First-principles data

compound  symmetry  method  mean atomic volume [Å³/atom]
triclinic TaSb₃O₈  P1̄  r2SCAN  13.3